Calculated properties

We ran PBEsol on O1 Sb2 Sr4 (space group #107) and found that its lowest optical phonon at the zone centre (negative if imaginary) is 67.72 cm⁻¹. We ran MACE-MPA-0+D3(BJ) (machine-learned potential) on SrRuTeO6 (space group P312) (-2.4% uniaxial strain along [0001], other dimensions held) and found that its lowest optical phonon at the zone centre (negative if imaginary) is 128.1 cm⁻¹.